When Si(OEt)4 adsorbed on θ-TaN(0001), with a full layer of NH in the places of the next N (molecularly adsorbed at 1.12 per nm²) is calculated with r²SCAN+rVV10 (remark: an idealized termination), the shortest nonbonded distance from adsorbate H to surface H is 2.05 Å.